{"formula": "MgCdZn2O4", "sg": "Cm", "case": "(010) surface, 8.3 Å film", "xc": "PBEsol", "EA [eV]": 4.4}
{"formula": "BiSi15", "sg": "P-1", "case": "close pair", "xc": "GFN1-xTB (tight binding)", "theoretical widest band gap in the vicinity of the Fermi level [eV]": 0.340, "theoretical occupied-unoccupied gap [eV]": 0.000}
{"formula": "MoRu3Si4", "sg": "P-6m2, hexagonal", "xc": "PET-OMat-S (machine-learned potential)", "atomic volume [Å³ per atom]": 14}
{"formula": "ordered PbZr0.5Ti0.5O3", "sg": "Pmm2, orthorhombic", "case": "bismuth incorporated on the lead sublattice (Bi_Pb), 12.5% Bi", "xc": "PBE", "remark": "doubtful: the cell's symmetry or starting geometry may have kept it from a lower structure", "a-axis lattice constant [angstrom]": 4.052, "b lattice parameter [angstrom]": 8.037, "c-axis lattice parameter [angstrom]": 4.396, "⟨d⟩ from the doped site to its 8 NNs [angstrom]": 2.623, "ΔV/V (per-atom volumes) [%]": -0.185}
{"formula": "ordered Ga0.2Al0.8P0.6As0.4", "sg": "Imm2, orthorhombic", "xc": "PBE0@PBE", "theoretical band gap [eV]": 2.7}
{"formula": "BiSbTe3", "case": "neutral vacancy on the tellurium sublattice (V_Te) (next to 1 Bi and 2 Sb) in a sheet, 20-atom cell, from the pure elements", "xc": "revPBE+D3(BJ)", "remark": "doubtful: it includes the strain energy of another functional's geometry", "formation energy E_f [eV]": 1.6}
{"formula": "Cd3Na2S3Se", "sg": "R3m, rhombohedral", "xc": "PBEsol", "theoretical density [g/cc]": 4.070, "mean nearest-neighbour (NN) spacing [angstrom]": 2.605, "a-axis lattice constant [angstrom]": 8.692, "c-axis lattice parameter [angstrom]": 10.45, "S–neighbour distance averaged over the 5 closest atoms [angstrom]": 2.613, "Se–neighbour distance averaged over the 5 closest atoms [angstrom]": 2.714}
{"formula": "S5TeZn6", "sg": "P3m1, trigonal", "xc": "HSE06@PBE", "theoretical widest band gap in the vicinity of the Fermi level [eV]": 0.937, "theoretical occupied-unoccupied gap [eV]": 0.937}
{"formula": "rock-salt MgO(001) slab", "case": "10.5 Å film", "xc": "HSE06@PBE", "theoretical lowest direct band-gap energy E_dir [eV]": 5.203, "lab value": "bulk MgO (magnesia, Fm-3m): band gap 7.8 eV"}
{"formula": "Li2O3Si(110) slab", "sg": "Cmc21, orthorhombic", "case": "14.0 Å film", "xc": "HSE06@PBE", "valence band maximum below the vacuum level [eV]": 7.0}
{"formula": "InN4Sc2Y(100) slab", "sg": "I4/mmm, tetragonal", "case": "7.0 Å film", "xc": "RPBE", "remark": "doubtful: it includes the strain energy of another functional's geometry", "surface formation energy [J m-2]": 0.8}
{"formula": "Cd3Nb(111) slab", "sg": "Pm-3m, cubic", "case": "4.9 Å film", "xc": "BLYP", "vacuum work function [eV]": 3.4}